Calculated properties

* Sn3SiC6 (R3m): vdW-DF D(E) averaged from about 0.2 eV below to about 0.2 eV above EF 0.193 states/eV per atom
* C8H19AlCl2N2 (P21): HSE06+D3 theoretical minimum direct band gap 5.456 eV